Computed values

DFT (PBEsol) predicts that Cd replacing Bi in Zr6PdBi2 (space group #157) (1 in 6) has a substitution energy of 1.35 eV. HSE06 hybrid DFT predicts that a (010) surface slab of TaW3 (about 9 Å thick ({110} on the underlying cubic axes)) has a theoretical band gap of 0.00 eV.